DFT results

Calculations on InMg2SrGe [No. 107] with DFT-r2SCAN yield a bulk modulus B of 45 GPa. Calculations on Np3YNa4Se8 [No. 166] with DFT-HSE06 yield a theoretical bandgap energy of 1.7 eV. Calculations on Cu3As [I-43d] with DFT-r2SCAN yield a distance between the nearest copper and arsenic atoms of 2.40 Å. Calculations on CdH3SI3 [Pm] with r2SCAN+rVV10 yield a convex hull distance ΔE_hull of 40 meV per atom, an atomization energy per atom of 2.29 eV atom⁻¹, a crystal density of 3.84 g cm⁻³ and a formation energy per atom including spin-orbit coupling of -0.309 eV atom⁻¹. With DFT-r2SCAN, we obtain for AlZn2Fe [No. 119] a magnetic moment of 0.0 μ_B/atom. Calculations on Ga4Yb3Ge6 [No. 12] with DFT-r2SCAN yield an Yb 5d PDOS at EF (states/eV/Yb atom) of 0.11, an Yb 4f PDOS at EF (states/eV/Yb atom) of 0.56, a Ga 4s PDOS at EF (states/eV/Ga atom) of 0.022, a Ga 4p PDOS at EF (states/eV/Ga atom) of 0.059, a Ge 4s PDOS at EF (states/eV/Ge atom) of 0.020 and a Ge 4p PDOS at EF (states/eV/Ge atom) of 0.10. With DFT-r2SCAN, we obtain for MoGe [No. 198] a wavelength of the dip in reflectivity of 690 nm and a reflectance at the dip of 40 %. Calculations on IrAcBa2O6 [No. 12] with DFT-HSE06 yield a theoretical bandgap energy of 1.4 eV. Calculations on HfIrGe [P-62m] with DFT-r2SCAN yield a real dielectric function ε1(633 nm) of 12 and an imaginary dielectric function ε2(633 nm) of 19. Calculations on Al4Pt4Pd5 [No. 87] with DFT-r2SCAN yield a second-order elastic constant C11 of 245 GPa, a second-order elastic constant C12 of 164 GPa, a second-order elastic constant C13 of 161 GPa, a second-order elastic constant C33 of 279 GPa, a second-order elastic constant C44 of 63.9 GPa and a second-order elastic constant C66 of 55.0 GPa. Calculations on Ba4Ga(CN2)N3 [P21/c] with DFT-r2SCAN yield a zz component of the Ga electric-field-gradient tensor in its principal axis system of 20.7 ×10²¹ V/m², a η of the EFG at Ga of 0.14, a size of the Ga NMR quadrupolar coupling CQ of 85.6 MHz, a highest NQR transition frequency for Ga of 42.9 MHz, a zz component of the C electric-field-gradient tensor in its principal axis system of -3.82 ×10²¹ V/m² and a η of the EFG at C of 0.03. Calculations on RbYScBr6 [P-31c] with r2SCAN+rVV10 yield a convex hull distance ΔE_hull of 59 meV per atom, an atomization energy per atom of 3.98 eV atom⁻¹ and a crystal density of 3.56 g cm⁻³. With DFT-r2SCAN, we obtain for RhNiMn6 [No. 123] a nearest-neighbour Mn–Mn distance of 2.62 Å, a distance between the nearest manganese and nickel atoms of 2.62 Å and a distance between the nearest manganese and rhodium atoms of 2.69 Å. With DFT-r2SCAN, we obtain for ZnAgCa4 [No. 123] a mean Bader effective charge QB of Ca of 1.15 e, a mean Bader effective charge QB of Ag of -2.26 e and a mean Bader effective charge QB of Zn of -2.33 e. Calculations on C18H14O [No. 4] with r2SCAN+rVV10 yield a ⟨V_Bader⟩(C) of 11.5 Å^3, a ⟨V_Bader⟩(H) of 6.3 Å^3 and a ⟨V_Bader⟩(O) of 15.6 Å^3. Calculations on PaTl2NaTe4 [No. 10] with DFT-HSE06 yield a theoretical bandgap energy of 1.0 eV.